DFT results

Mg3ZnSeTe3 (R3m, rhombohedral)
functional: PBEsol
lowest optical-branch frequency at the BZ center (negative for an imaginary mode): 27.21 cm^-1